crystal; symmetry; system; theory; net spin moment [μB per atom]
Fe₈WMoHf₂; P3m1; -; r2SCAN meta-GGA; 1.40
CuSeO₄; Cmcm; -; PBEsol+U; 0.17
Ni₃Ta₂Ti; P3̄; -; DFT (PBE); 0.00
Ca2RuO4; Cmce; +2% biaxial strain in the (001) plane; DFT (PBEsol); 0.16
MnMgF₄; Cmmm; in the unit cell of MgCoF₄; LAK; 0.83
MnFe2PdAs8; P2/m; -; DFT (PBE); 0.14
MnBaSb₂; I4/mmm; at 1 GPa; WC; 0.00
MnCsH₃; Pm3̄m; -; PW91; 0.00
Co₇Si₄; P6̄m2; ferromagnetic order; DFT (PBE); 0.20
CoRh; P3m1; +2.4% equibiaxial strain in (0001); rSCAN; 1.32
NbFeSe₄; P6̄m2; (0001) biaxial strain, ε_∥ = +2.4%, ε_⊥ = 0; rev-vdW-DF2; 0.26
VErC₂; R3̄m; in the unit cell of ErNbC₂; PBE+U; 0.75
CrWHfC₃; P3m1; -; DFT (PBE); 0.32
TiKPCl; R3m; uniaxial strain ∥ [0001]: -4.5%; DFT (PBEsol); 0.25
Li2NiZrO4; C2/m; -2.4% uniaxial strain along [010]; DFT (PBE); 0.25
CrYBaO₄; Pnma; -; PBE+U; 0.00